{"compound": "C₆H₈FNSe₂", "space_group": "P4₁, tetragonal", "method": "rVV10", "lowest zone-centre optic mode frequency (negative when imaginary) [cm⁻¹]": 21.89}
{"compound": "Mg4Zn2STe5", "space_group": "P3m1", "method": "HSE06", "average volume per atom [A^3/atom]": 24}
{"compound": "AgKO₂", "space_group": "Pmmm, orthorhombic", "system": "-1% biaxial strain in the (001) plane", "method": "SCAN", "effective mass of electrons [m0]": 0.76}
{"compound": "bismuth(III) telluride", "space_group": "Fdd2, orthorhombic", "method": "r2SCAN", "theoretical minimum direct energy gap [eV]": 0.573, "observed": "Bi2Te3 (R-3m): smallest direct gap 0.18 eV"}
{"compound": "YRhC", "space_group": "P42/mmc", "method": "HSE12s", "theoretical bandgap [eV]": 0.0}
{"compound": "CrCu4Rh2Pd", "space_group": "P-4m2", "method": "PBEsol", "heat of formation [eV/atom]": 0.0}
{"compound": "SnFeMn", "space_group": "Pnma, orthorhombic", "method": "MACE-MPA-0 (machine-learned potential)", "average volume per atom [A^3/atom]": 15}
{"compound": "VTaO₄", "space_group": "Pmc2₁, orthorhombic", "method": "MACE-MPA-0 (machine-learned potential)", "average volume per atom [A^3/atom]": 13}